{"formula": "orthorhombic WCrB (tungsten chromium boride)", "sg": "Pnma", "case": "neutral W vacancy defect, 24-site supercell, all Δμ = 0 relative to the elemental phases", "xc": "PET-OMat-S (machine-learned potential)", "formation enthalpy [eV]": 3.47}
{"formula": "La3CoAl3Sn2", "sg": "P-62m", "xc": "PBEsol", "elastic tensor component C33 [GPa]": 131.6, "elastic tensor component C44 [GPa]": 69.46, "Poisson's ratio from the Hill-averaged bulk and shear moduli": 0.245, "aggregate compressional wave velocity VP [km/s]": 4.580, "polycrystalline shear wave velocity [km/s]": 2.660, "Debye characteristic temperature from elastic data [K]": 307.0}
{"formula": "rhombohedral Mg₂Pb₃S₃Se₂(112̄0) slab", "sg": "R3m", "case": "8.1 Å thick", "xc": "rVV10", "remark": "doubtful: the cells may differ in a second way, such as a distortion that only some of them made, so their differences needn't come from the stated change", "electron affinity [eV]": 3.46}
{"formula": "monoclinic BaAgBiSe₃ (barium silver bismuth selenide)", "sg": "P2₁/m", "xc": "r2SCAN", "electron effective mass m* [m_e]": 0.31}
{"formula": "LaNiCu2", "sg": "P-1", "case": "(001) surface, 6.0 Å film", "xc": "r2SCAN+rVV10", "surface formation energy [J m-2]": 1.52}
{"formula": "monoclinic Mg₅In₂Sn₂ intermetallic", "sg": "C2/m", "xc": "r2SCAN", "E_form [eV per atom]": -0.09}
{"formula": "SrCu3Ge2", "sg": "C2/m", "case": "(100) surface, 14.2 Å film", "xc": "r2SCAN+D3(BJ)+SOC", "remark": "doubtful: it includes the strain energy of another functional's geometry", "surface formation energy [J m-2]": 1.31}
{"formula": "orthorhombic Pb₆Sn₂S₇Se", "sg": "Pmmm", "xc": "HSE06", "computed largest Eg near the Fermi energy [eV]": 0.259, "computed occupied-unoccupied gap [eV]": 0.259}
{"formula": "Rb2PdCl3I", "sg": "Amm2", "xc": "r2SCAN", "electron effective mass m* [m_e]": 0.91}
{"formula": "tetragonal BaMg₂Bi₂ intermetallic", "sg": "I4/mmm", "case": "(101)-oriented surface, 13.2 Å thick", "xc": "HISS", "IP [eV]": 4.78}
{"formula": "trigonal La₂Pt₂SbP", "sg": "P3m1", "case": "neutral Sb vacancy defect, 24-site supercell, all Δμ = 0 relative to the elemental phases", "xc": "PET-OMAD-S (machine-learned potential)", "formation enthalpy [eV]": 1.38}
{"formula": "monoclinic CaWO₄ (calcium tungsten oxide)", "sg": "P2/c", "case": "(010)-oriented surface, 17.3 Å thick", "xc": "rev-vdW-DF2", "remark": "doubtful: it includes the strain energy of another functional's geometry", "surface formation energy [J m-2]": 0.56}